r2SCAN run on monoclinic HfO2 [P21/c], Ta on Hf's site next to interstitial H, net spin 0 μB at charge 0 and 1 μB at charge -1 (remark: from an extrapolated curve; such barriers missed their lab check, and real ones can be far lower) finished: classical e⁻ capture barrier (CCD curve crossing, q_initial = 0) = 0.05 eV, Marcus barrier height for electron trapping at the defect with charge 0 = 0.06 eV
r2SCAN run on hexagonal GaN, complex of gallium-site cadmium and gallium-site magnesium, total spin moment of 1 μB in the -1 charge state and 0 μB in the -2 charge state (remark: the pair isn't bound at some charges; from an extrapolated curve; such barriers missed their lab check, and real ones can be far lower) finished: classical hole-capture energy barrier from the crossing of the configuration-coordinate curves, initial charge -2 = 0.28 eV
HISS run on Ge-I, complex of a phosphorus substitutional and a phosphorus substitutional, total spin moment of 0 μB in the +2 charge state and 1 μB in the +1 charge state (remark: the pair isn't bound at some charges; such barriers missed their lab check, and real ones can be far lower) finished: classical hole-capture energy barrier from the crossing of the configuration-coordinate curves, initial charge +1 = 0.03 eV
HISS run on bixbyite In2O3, complex of oxygen-site fluorine and an indium vacancy, In site, CN = 6 (O), d_avg = 2.19 Å, M = 1 μB (q = -1), 0 μB (q = -2) (remark: one charge is never the lowest (negative U); such barriers missed their lab check, and real ones can be far lower) finished: classical e⁻ capture barrier (CCD curve crossing, q_initial = -1) = 0.00 eV, Marcus barrier height for electron trapping at the defect with charge -1 = 0.00 eV
r2SCAN run on alpha-quartz SiO2 [P3_221], complex of silicon-site phosphorus and silicon-site phosphorus, total spin moment of 1 μB in the +1 charge state and 0 μB in the 0 charge state (remark: one charge is never the lowest (negative U); one vibration describes it poorly; from an extrapolated curve; such barriers missed their lab check, and real ones can be far lower) finished: classical e⁻ capture barrier (CCD curve crossing, q_initial = +1) = 0.26 eV
HSE06 run on CaF2 [Fm-3m], fluorine-site oxygen, total spin moment of 1 μB in the +2 charge state and 0 μB in the +1 charge state (remark: such barriers missed their lab check, and real ones can be far lower) finished: classical hole-capture energy barrier from the crossing of the configuration-coordinate curves, initial charge +1 = 0.18 eV
DD-r²SCAN run on wurtzite AlN [P6_3mc], aluminum-site tungsten, total spin moment of 3 μB in the 0 charge state and 4 μB in the -1 charge state (remark: the spin is unsure; such barriers missed their lab check, and real ones can be far lower) finished: classical e⁻ capture barrier (CCD curve crossing, q_initial = 0) = 0.53 eV, Marcus barrier height for electron trapping at the defect with charge 0 = 0.15 eV
HSE06 run on zinc-blende GaAs [F-43m], complex of arsenic-site tellurium and an arsenic vacancy, total spin moment of 1 μB in the +1 charge state and 0 μB in the 0 charge state (remark: one charge is never the lowest (negative U); one vibration describes it poorly; from an extrapolated curve; such barriers missed their lab check, and real ones can be far lower) finished: classical hole-capture energy barrier from the crossing of the configuration-coordinate curves, initial charge 0 = 0.01 eV, Marcus barrier for hole capture in charge state 0 = 0.01 eV